Simulation summary

Crystal; System; Theory; Remark; Mixing enthalpy ΔH_mix with respect to Ga2SeS and Ga2SeTe in the same 2D structure [meV/atom]
Ga6Se3Te2S; 2D slab; PBEsol; doubtful: the cell and its end members may not have kept one structure; -9.251
Ga6Se3TeS2; 2D slab; PBEsol; doubtful: the cell and its end members may not have kept one structure; -9.068